{"formula": "monoclinic ordered RbBr0.2Cl0.8", "sg": "C2/m", "xc": "r2SCAN+rVV10", "calculated band-gap energy [eV]": 5.1}